Mo2ReS4Se2 in Cm, #8, two-dimensional crystal, 1-layer-thick film by rev-vdW-DF2 → density of states within about 0.2 eV of the Fermi level 0.776 states/eV per atom
La3ScSe8Y3 in R-3m, #166, Sc_Se^{0} defect (5-fold site), 30-site supercell by r2SCAN+SOC → density of states within about 0.4 eV of the Fermi level 0.542 states/eV per atom
(001) Ca3GaIn surface in Cmcm, #63, 5.3 Å thick by MACE-MPA-0 (machine-learned potential) → surface energy 0.5 J/m²
(110) InPd2Zr3 surface in P4/mmm, #123, 6.6 Å thick by HSE06 → work function 3.7 eV
(11-20) NRhTi2 surface in R-3m, #166, 8.7 Å thick by r2SCAN → work function 3.5 eV
alpha-N3Rb by evGW0@PBEsol → calculated widest gap near the Fermi level 7.129 eV, calculated gap between filled and empty levels 7.129 eV
Mg3Y3CuGe2 in P-62m, (10-10) surface, 12.4 Å film by PBEsol → work function 3.1 eV
CoNiSi4 in Pmmn, #59, Cu_Co defect, 1 in every 4 substituted by r2SCAN (remark: doubtful) → substitution energy 2.1 eV
Al2O6W in P-31m, #162, V_Al^{0} defect, 27-site supercell by r2SCAN+SOC → net spin moment of the cell 3.001 μB, largest spin moment on one atom 0.445 μB, largest orbital moment on one atom, in size 0.006 μB
MgFeO2 in P4/mmm by RPA@r2SCAN → energy of mixing from FeO and MgO in the Fm-3m structure 44.82 meV/atom
Y4InSeS2 in I-4m2 by r2SCAN → density 5.272 g/cm³, mean distance to the nearest neighbour 2.827 Å, lattice constant a 5.792 Å, lattice constant c 11.52 Å, mean distance from Se to its 6 nearest neighbours 2.912 Å, mean distance from S to its 6 nearest neighbours 2.866 Å
Se5Te2Zn7 in R3m, #160, Cl_Se defect (site 2 of 5), 1 in every 15 substituted by PBEsol (remark: doubtful: it relaxed to a cell whose proportions differ from the given one's by over 8%) → substitution energy 1.0 eV
Ir3Si in I4/mcm, #140 by mBEEF (remark: doubtful: it includes the strain energy of another functional's geometry) → formation energy -0.4 eV per atom [experimental value: formation enthalpy = -36.7 kcal/mol (298 K)]
Hf2MnPd9 in P4/mmm, #123, Sc_Hf defect, 1 in every 4 substituted by PBEsol+DMFT → largest lasting moment of a d shell in the paramagnet 4.119 μB, largest instantaneous moment of a d shell 4.192 μB
(001) NbO4V surface in P2/c, #13, 5.0 Å thick by v2-sregTM → largest spin moment on one atom 1.725 μB
cubic InN, Ni_In defect, 3.7% Ni doping by BEEF-vdW (remark: doubtful: the moment doesn't fit the electron count, so bands are partly filled on this k-mesh) → net spin moment of the cell 2.748 μB, largest spin moment on one atom 1.553 μB
CuAlCl4 in I-4, Zn substituting for Cu, 20% Zn by TASK → net spin moment of the cell 0.998 μB, largest spin moment on one atom 0.489 μB
As2CdSr2 in Cmc21, #36, V_As^{0} defect (8-fold site), 30-atom supercell, referenced to the pure elements by PET-OMat-S+D3(BJ) (machine-learned potential) → formation energy 2.8 eV
NbW2AlN4 in P3m1 by r2SCAN → volume 12 Å³ per atom
Sc4HfNi5 in P4/mmm, (110) surface, 8.8 Å film by HSE06 → calculated band gap 0.0 eV
(100) Pb4S5Sn surface in C2/m, #12, 12.0 Å thick by HISS+SOC → ionization potential 5.2 eV
(10-10) γ-MnSe surface, 3.6 Å thick by PBEsol (remark: not the ground state) → work function 4.2 eV
LaPtAuSi2 in P4/nmm by PET-OMat-S (machine-learned potential) → formation energy -1.0 eV per atom
AlPd3 in P4/mbm, #127, Au_Pd defect (site 1 of 3), 1 in every 24 substituted by r2SCAN (remark: doubtful: the cells may differ in a second way, such as a distortion that only some of them made, so their differences needn't come from the stated change) → substitution energy 0.3 eV